First-principles data

HfO$_{2}$ (amorphous, bare surface), C atom (in CH3O; bonded to 3 H and O) of reacted MeOH (split into CH3O (on Hf) and H (on O)), 0.84 nm⁻² coverage | PBEsol ΔSCF on r2SCAN+rVV10 geometries (remark: not checked against measurements; one small patch, and a learned potential made the glass; other products may be lower) | C 1s binding energy shift relative to C bonded to 3 H and O in gas-phase methanol: -1.44 eV